DFT results

NV⁻ in 3C-SiC with side Sn and back Sn at (+2, +2, 0)% strain was studied in r2SCAN energies of spin-polarised determinants, where its E(S=0) − E(S=1) equals 0.11 eV.

the NV⁻ center in diamond with 3.5% ¹³C under (−2, 0, 0)% strain was studied in r2SCAN broken-symmetry total energies, where its E(S=0) − E(S=1) equals 0.28 eV.

Within r2SCAN with broken-symmetry determinants, OV⁰ in 3C-SiC with cap Ge+Ge+Ge at (+0.3, +0.3, +1.2)% strain is found to have an E(S=0) − E(S=1) of 0.21 eV.